First-principles data

When Cs₃HS₂ [P2₁/c] (gap: G0W0) is calculated with the Bethe-Salpeter equation (on r2SCAN's bands, from G0W0's gap), the calculated first bright exciton energy (based on the G0W0 gap) is 3.31 eV.